DFT results

With r²SCAN+rVV10, we obtain for TlSe-type In0.5Ga0.5Te a net magnetic moment of 0.00 μB/atom.
Calculations on TlNiCl3 (R-3m) with r²SCAN+U+rVV10 yield a formation energy of -1.09 eV/atom.